## Langmuir–Hinshelwood step Rh(acac)3* + O* → Rh(acac)2* + CH₃C(O)₂CHC(CH₃)O* over Rh(211), acac: acetylacetonate
optB88-vdW//rev-vdW-DF2 results
remark: the same calculation in rev-vdW-DF2 missed its lab check; only an estimate, as no saddle converged
E_act vs. separately adsorbed reactants: 2.48 eV

## the reaction Mo(CH2CHCH2)Cp(CO)2* + O* → Mo(CH2CHCH2)(CO)2* + cyclo[CH(O)CHCHCHCH]* on Mo(110) precovered with 9.1 O per nm², 1.75 nm² cell
optB88-vdW//rev-vdW-DF2 results
remark: the same calculation in rev-vdW-DF2 missed its lab check on clean surfaces' barriers; the layer rearranges into a higher form than its reference, and a lower one may exist; the barrier may be too low, as DFT didn't follow the whole path; only an estimate, as no saddle converged
E_act vs. separately adsorbed reactants: 3.34 eV